bare (0001) face of ruthenium, reaction Ru(dmbd)(CO)3 → Ru(dmbd)(CO)2* + CO* (Ru(dmbd)(CO)3 = tricarbonyl(2,3-dimethylbutadiene)ruthenium) at a full inhibitor layer of aniline (bound by aniline → C6H6N* + ½ H2; 1.9 per nm²), less one molecule per cell,, 1.57 nm² supercell, gas pressure 10 Pa | transition-state theory on r²SCAN+rVV10 (remark: not checked against measurements; an upper limit; with estimated vibrations) | log10 of the probability of reaction per gas-surface collision at 250 °C 0.0
abstraction SiH$_4$(g) + H(g) → SiH$_3$(g) + H$_2$(g) | transition-state theory with Eckart tunneling on ωB97M-V//ωB97X-D3(BJ) | high-pressure-limit log₁₀(reaction efficiency per collision) at 100 °C -3.4 | high-pressure-limit log₁₀(reaction efficiency per collision) at 200 °C -3.0 | high-pressure-limit log₁₀(reaction efficiency per collision) at 300 °C -2.7 | high-pressure-limit log₁₀(reaction efficiency per collision) at 400 °C -2.4
a-Al$_2$O$_3$ slab with 7.2 surface OH per nm², reaction O-H* + AlMe2(OiPr) → O-AlMe2* + iPrOH (AlMe2(OiPr) = isopropoxodimethylaluminium), 1.11 nm² supercell, gas pressure 10 Pa | transition-state theory on rev-vdW-DF2//r²SCAN+rVV10 (remark: this method missed its lab check on sticking probabilities; an unconfirmed saddle; one patch of a glass that a learned potential made; the slab has a lower form; with estimated vibrations) | log10 of the probability of reaction per gas-surface collision at 250 °C 0.0
clean TiN(100) surface, reaction Mo(PhEt)2 → Mo(PhEt)* + PhEt* (Mo(PhEt)2 = bis(ethylbenzene)molybdenum) at a full inhibitor layer of bis(dimethylamino)dimethylsilane (bound by SiMe2(NMe2)2 → SiC4H12N* + C2H6N*; 1.1 per nm²), less one molecule per cell,, 1.78 nm² supercell, gas pressure 10 Pa | transition-state theory on rev-vdW-DF2//r²SCAN+rVV10 (remark: not checked against measurements; a structure isn't fully relaxed; from a constrained structure, not a true saddle; with estimated vibrations) | log10 of the probability of reaction per gas-surface collision at 250 °C -0.2
bare (110) face of molybdenum, reaction HexSH → C6H13S* + H* (by S-H scission; HexSH = hexanethiol), 1.12 nm² supercell, gas pressure 10 Pa | transition-state theory on r²SCAN+rVV10 (remark: this method missed its lab check on sticking probabilities; an upper limit; no saddle was found) | log10 of the probability of reaction per gas-surface collision at 250 °C 0.0
the gas-phase ligand exchange InCl3 + SiH2Cl2 → InHCl2 + SiHCl3 | transition-state theory with Eckart tunneling on ωB97M-V//ωB97X-D3(BJ) (remark: not checked against measurements) | high-pressure-limit log₁₀(reaction efficiency per collision) at 100 °C -15.2 | high-pressure-limit log₁₀(reaction efficiency per collision) at 200 °C -13.2 | high-pressure-limit log₁₀(reaction efficiency per collision) at 300 °C -11.8 | high-pressure-limit log₁₀(reaction efficiency per collision) at 400 °C -10.9
gas-phase conversion of HfCl$_4$ to Hf(OOH)Cl$_3$ via protonolysis by H$_2$O$_2$ with release of HCl | transition-state theory with Eckart tunneling on ωB97M-V//ωB97X-D3(BJ) (remark: this method missed its lab check on rates) | high-pressure-limit log₁₀(reaction efficiency per collision) at 100 °C -4.6 | high-pressure-limit log₁₀(reaction efficiency per collision) at 200 °C -4.6 | high-pressure-limit log₁₀(reaction efficiency per collision) at 300 °C -4.6 | high-pressure-limit log₁₀(reaction efficiency per collision) at 400 °C -4.6
gas-phase ligand exchange GeCl4 + Al(N(CH3)2)3 → GeCl3N(CH3)2 + Al(N(CH3)2)2Cl | transition-state theory with Eckart tunneling on ωB97M-V//ωB97X-D3(BJ) (remark: not checked against measurements; overstated, as the saddle lies below the reactants) | high-pressure-limit log₁₀(reaction efficiency per collision) at 100 °C -4.9 | high-pressure-limit log₁₀(reaction efficiency per collision) at 200 °C -5.1 | high-pressure-limit log₁₀(reaction efficiency per collision) at 300 °C -5.2 | high-pressure-limit log₁₀(reaction efficiency per collision) at 400 °C -5.3
gas-phase formation of AlH(C$_2$H$_5$)(CH$_3$) and Zn(C$_2$H$_5$)(CH$_3$) from AlH(CH$_3$)$_2$ and Zn(C$_2$H$_5$)$_2$ via ligand exchange | transition-state theory with Eckart tunneling on ωB97M-V//ωB97X-D3(BJ) (remark: not checked against measurements; part of the path wasn't followed, so the barrier may be higher; overstated, as the saddle lies below the reactants; another path may be far faster) | high-pressure-limit log₁₀(reaction efficiency per collision) at 100 °C -1.0 | high-pressure-limit log₁₀(reaction efficiency per collision) at 200 °C -2.1 | high-pressure-limit log₁₀(reaction efficiency per collision) at 300 °C -2.8 | high-pressure-limit log₁₀(reaction efficiency per collision) at 400 °C -3.2
a-Ta$_2$O$_5$ slab with 4.7 surface OH per nm², reaction [C4H9O3P]H* + Hf(NMe2)4 → [C4H9O3P]Hf(NMe2)3* + HNMe2 (Hf(NMe2)4 = tetrakis(dimethylamido)hafnium) at a full inhibitor layer of butylphosphonic acid (bound by BuPO3H2 + OH* → PC4H10O3* + H2O; 4.7 per nm²), less one molecule per cell,, 1.27 nm² supercell, gas pressure 10 Pa | transition-state theory on r²SCAN+rVV10 (remark: not checked against measurements; one patch of a glass that a learned potential made; the reference layer relaxed to a lower form; the slab has a lower form; with estimated vibrations) | log10 of the probability of reaction per gas-surface collision at 250 °C -0.5
amorphous Si$_3$N$_4$ with surface densities of 4.3 NH$_2$ and 4.3 NH per nm², reaction N-H* + Ru(acac)3 → N-Ru(acac)2* + Hacac (Ru(acac)3 = tris(acetylacetonato)ruthenium) at a full inhibitor layer of acetic acid (bound by AcOH + NH2* → C2H3O2* + NH3; 4.3 per nm²), 1.16 nm² supercell, gas pressure 10 Pa | transition-state theory on optB88-vdW//r²SCAN+rVV10 (remark: not checked against measurements; from a constrained structure, not a true saddle; its edge-sharing tetrahedra may be unusually reactive; one patch of a glass that a learned potential made; the slab has a lower form; with estimated vibrations) | log10 of the probability of reaction per gas-surface collision at 250 °C -33.3
bare (110) face of tungsten, reaction Mo(MeCp)(CO)2(NO) → O* + C8H7MoNO2* (Mo(MeCp)(CO)2(NO) = dicarbonyl(methylcyclopentadienyl)(nitrosyl)molybdenum) at a full inhibitor layer of bis(dimethylamino)dimethylsilane (bound by SiMe2(NMe2)2 → SiC4H12N* + C2H6N*; 1.3 per nm²), 1.48 nm² supercell, gas pressure 10 Pa | transition-state theory on rev-vdW-DF2//r²SCAN+rVV10 (remark: not checked against measurements; an unconfirmed saddle; the inhibitors move aside, over an unknown barrier; with estimated vibrations) | log10 of the probability of reaction per gas-surface collision at 250 °C -6.2
hydroxylated m-ZrO$_2$(-111) with 4.5 × 10¹⁴ bridging OH/cm², reaction O-H* + Hf(OtBu)4 → O-Hf(OtBu)3* + tBuOH (Hf(OtBu)4 = tetrakis(tert-butoxo)hafnium), 1.33 nm² supercell, gas pressure 10 Pa | transition-state theory on r²SCAN+rVV10 (remark: this method missed its lab check on sticking probabilities) | log10 of the probability of reaction per gas-surface collision at 250 °C 0.0
gas-phase protolysis Rh(cod)Cp + HCOOH → Rh(HCOO)(cod) + CpH, cod: 1,5-cyclooctadiene | transition-state theory with Eckart tunneling on ωB97M-V//ωB97X-D3(BJ) (remark: this method missed its lab check on rates; part of the path wasn't followed, so the barrier may be higher) | high-pressure-limit log₁₀(reaction efficiency per collision) at 100 °C -20.0 | high-pressure-limit log₁₀(reaction efficiency per collision) at 200 °C -17.1 | high-pressure-limit log₁₀(reaction efficiency per collision) at 300 °C -15.2 | high-pressure-limit log₁₀(reaction efficiency per collision) at 400 °C -13.8
gas-phase reaction Al(CH3CH(CH3)O)(CH3)2 + SiH(OSiH3)3 → Al(Si(OSiH3)3)(CH3)2 + CH3CH(CH3)OH, second reactant: a molecular model of a hydride; surface modeled: silica | transition-state theory with Eckart tunneling on ωB97M-V//ωB97X-D3(BJ) (remark: not checked against measurements; another of the model's groups binds in the highest saddle, which may lie too low) | high-pressure-limit log₁₀(reaction efficiency per collision) at 100 °C -23.1 | high-pressure-limit log₁₀(reaction efficiency per collision) at 200 °C -19.6 | high-pressure-limit log₁₀(reaction efficiency per collision) at 300 °C -17.4 | high-pressure-limit log₁₀(reaction efficiency per collision) at 400 °C -15.8
the gas-phase reaction CH3CH2SH + cyclo[NHSiH2NHSiH2] → CH3CH2SSiH2NHSiH2NH2, second reactant: a molecular model of a silazane ring of two Si; surface modeled: silicon nitride | transition-state theory with Eckart tunneling on ωB97M-V//ωB97X-D3(BJ) (remark: not checked against measurements; a structure keeps a stray imaginary mode) | high-pressure-limit log₁₀(reaction efficiency per collision) at 100 °C -18.7 | high-pressure-limit log₁₀(reaction efficiency per collision) at 200 °C -16.2 | high-pressure-limit log₁₀(reaction efficiency per collision) at 300 °C -14.5 | high-pressure-limit log₁₀(reaction efficiency per collision) at 400 °C -13.2